First-principles data

r2SCAN meta-GGA predicts that langasite-type Ca3Al3NbSi2O14 has a c_v at 298 K of 0.685 J g⁻¹ K⁻¹.
r2SCAN meta-GGA predicts that KLiTiF6 [#149] has a c_v at 298 K of 0.896 J g⁻¹ K⁻¹.
r2SCAN meta-GGA gives ordered Cu3Ta0.5Nb0.5S4 [#115] a c_v at 298 K of 0.395 J g⁻¹ K⁻¹.
r2SCAN meta-GGA predicts that Ca2NBr [R-3m] has a c_v at 298 K of 0.514 J g⁻¹ K⁻¹.
r2SCAN meta-GGA predicts that cupric tungstate (CuWO4) [#2] has a c_v at 298 K of 0.356 J g⁻¹ K⁻¹.
r2SCAN+rVV10 predicts that SrMg2Sb2 [#164] has a c_v at 298 K of 0.312 J g⁻¹ K⁻¹.
r2SCAN meta-GGA predicts that trigermanium tetranitride (Ge3N4) [#220] has a c_v at 298 K of 0.416 J g⁻¹ K⁻¹.
r2SCAN+rVV10 predicts that strontium astatide (SrAt2) [#164] has a c_v at 298 K of 0.146 J g⁻¹ K⁻¹.
r2SCAN meta-GGA predicts that La(SeO3)F [P21/m] has a c_v at 298 K of 0.426 J g⁻¹ K⁻¹.
r2SCAN meta-GGA gives La2Ta2O7F2 [#12] a c_v at 298 K of 0.330 J g⁻¹ K⁻¹.
r2SCAN meta-GGA gives europium oxide fluoride (EuOF) [#166] a c_v at 298 K of 0.343 J g⁻¹ K⁻¹.
r2SCAN+rVV10 gives Cu2WTe4 [P-42m] a c_v at 298 K of 0.204 J g⁻¹ K⁻¹.
r2SCAN meta-GGA gives Ca2LaNbO6 [#146] a c_v at 298 K of 0.494 J g⁻¹ K⁻¹.
r2SCAN+U gives Ba2Ni3O8 [#12] a c_v at 298 K of 0.419 J g⁻¹ K⁻¹.
r2SCAN meta-GGA gives YAl7N8 [#8] a c_v at 298 K of 0.652 J g⁻¹ K⁻¹.
r2SCAN meta-GGA gives CaIn2P2 [#194] a c_v at 298 K of 0.349 J g⁻¹ K⁻¹.